DFT results

- 2H-BaNiO3 (P63/mmc), -2% uniaxial strain along [0001]: DFT (PBEsol) energy relative to the unstrained cell 4.025 meV/atom, uniaxial stress, positive in tension -5.047 GPa